Within RPBE, Cl substituting for Al at the (211) twin boundary in θ-CuAl2 (1.36 solute atoms per nm²) (remark: not checked against measurements; may include another fault beside the boundary) is found to have a segregation energy from the same sort of site in bulk CuAl2 (negative if bound) (most stable site) of -0.69 eV.